Computed values

InPS4 (space group I-4), +1% uniaxial strain along [001] by r2SCAN meta-GGA => mean transverse strain -0.476 %
Ra2LaSbO6 (space group R-3), -0.75% uniaxial strain along [11-20] by DFT (PBEsol) => mean transverse strain 0.256 %
HfNi2Si2 (space group I4/mmm), +1% uniaxial strain along [001] by r2SCAN meta-GGA => mean transverse strain -0.388 %
rhombohedral hafnium(IV) sulfide (space group No. 166), -1% [0001] uniaxial strain by HSE06+D3 => mean transverse strain 0.028 %
trigonal Al3PSb2 (space group No. 156), -0.8% [0001] uniaxial strain by r2SCAN meta-GGA => mean transverse strain 0.172 %
rhombohedral N2Zr3 (space group No. 166), +1.2% [1-100] uniaxial strain by r2SCAN meta-GGA => mean transverse strain -0.265 %
Cs2AgAuTe2 (space group P-6m2), -1% uniaxial strain along [0001] by r2SCAN meta-GGA => mean transverse strain 0.121 %
rhombohedral Al5W (space group No. 155), +3.6% [1-100] uniaxial strain by r2SCAN meta-GGA => mean transverse strain -0.806 %
tetragonal Li5PS (space group No. 123), +1.6% [001] uniaxial strain by r2SCAN meta-GGA => mean transverse strain -0.371 %
trigonal Al5GaN6 (space group No. 156), -2% [0001] uniaxial strain by r2SCAN meta-GGA => mean transverse strain 0.326 %
rhombohedral Co3GaSc2 (space group No. 166), +1% [1-100] uniaxial strain by r2SCAN meta-GGA => mean transverse strain -0.284 %
gamma-gallium monoselenide, +1.6% [11-20] uniaxial strain by HSE06+D3 => mean transverse strain -0.187 %
rhombohedral Ge3Si11 (space group No. 160), +0.8% [1-100] uniaxial strain by HSE06 hybrid DFT => mean transverse strain -0.157 %
B2AsSb (space group P-4m2), -1.5% uniaxial strain along [001] by r2SCAN meta-GGA => mean transverse strain 0.336 %
tetragonal gadolinium orthovanadate (space group No. 125), -1% [110] uniaxial strain by DFT (PBEsol) => mean transverse strain 0.310 %
rhombohedral nickelous oxide (space group No. 166), -3% [1-100] uniaxial strain by DFT (PBEsol) => mean transverse strain 1.147 %
AgAlSe2 (space group P3m1), +0.5% uniaxial strain along [1-100] by HSE06 hybrid DFT => mean transverse strain -0.132 %
trigonal HgMg2Se8Zn5 (space group No. 156), -1.5% [11-20] uniaxial strain by HSE06 hybrid DFT => mean transverse strain 0.449 %
tetragonal Ag5MgSr (space group No. 119), +0.75% [001] uniaxial strain by r2SCAN meta-GGA => mean transverse strain -0.200 %
chalcopyrite copper aluminum selenide, +2.25% [110] uniaxial strain by HSE06 hybrid DFT => mean transverse strain -0.655 %
rhombohedral CuF6Pt (space group No. 148), -2% [0001] uniaxial strain by r2SCAN meta-GGA => mean transverse strain 1.083 %
wurtzite AlAs (space group P63mc), -1.2% uniaxial strain along [0001] by r2SCAN meta-GGA => mean transverse strain 0.227 %
tetragonal MgSe2Te3Zn4 (space group No. 119), +2.4% [001] uniaxial strain by HSE06 hybrid DFT => mean transverse strain -0.836 %
chalcopyrite BCuS2, +1% [110] uniaxial strain by r2SCAN meta-GGA => mean transverse strain -0.251 %